{"formula": "alpha-aluminum oxide", "sg": "#167", "case": "Si–Si defect pair (Si_Al–Si_Al), charge +1, spin 1/2, about C1 symmetry, nucleus: Al with 6 O at 1.84 to 1.98 Å, 3.36 Å from the atom with the most spin", "xc": "HSE06 hybrid DFT", "remark": "this charge is never the stable one", "quadrupole coupling eQVzz/h of ²⁷Al [MHz]": 2.79, "field-gradient asymmetry η": 0.19, "net spin on the atom (in its Voronoi cell) [electrons]": 0.005, "net s spin on the atom (in its PAW sphere) [electrons]": 0.002, "net p spin on the atom (in its PAW sphere) [electrons]": 0.002, "net d spin on the atom (in its PAW sphere) [electrons]": 0.001}
{"formula": "AlN (aluminum nitride)", "case": "W substitutional on Al (W_Al), charge +1, spin 1, about C3v symmetry, nucleus: Al with 4 N at 1.87 to 1.90 Å, 3.19 Å from the atom with the most spin, mean of 6 alike", "xc": "r²SCAN on HSE06 geometries", "quadrupole coupling eQVzz/h of ²⁷Al [MHz]": 3.59, "net spin on the atom (in its Voronoi cell) [electrons]": 0.011}